{"formula": "NbZrN2", "sg": "P4/mmm, #123", "xc": "rev-vdW-DF2", "remark": "doubtful: the cell and its end members may not have kept one structure", "energy relative to the composition-weighted average of ZrN and NbN in their Fm-3m forms [meV per atom]": 13.85}